Computed values

DFT-HSE06 run on threefold-coordinated Ge with two O and one Ge neighbours and an unpaired dangling bond, near the GeO2/Ge(001) interface (model 2), 1.1 Å into the amorphous GeO2 from interface 1, total charge 0, reaction: Ge-H + HF → Ge-F + H2 (remark: one path at one site in one model; not checked against measurements) finished: E(initial) w.r.t. isolated passivated site (q = 0) + gas-phase HF = -0.07 eV, ΔE_TS relative to a lone neutral passivated DB and HF gas = 1.63 eV, energy of the reaction end point, taking the isolated charge-neutral passivated site plus HF(g) as zero = 0.34 eV, reaction energy for infinitely separated reactants and products = -0.32 eV